formula & case & functional & remark & percolation barrier for permeation through the glass, measured from the free gas [eV] & activation energy for diffusion, from the most stable site to the top of the easiest path through the glass [eV] & zero-point contribution to the permeation barrier [eV] \\
\hline
a-SiO$_2$ & one Kr atom, at the bottleneck of one simulation cell, within a ring of 8 Si and 8 O, centered 2.05 Å from the nearest atom of the unperturbed glass, shortest contact Kr···O 2.69 Å & r²SCAN+rVV10 & not checked against measurements; a learned potential made the glass & 1.62 & 1.95 & 0.02 \\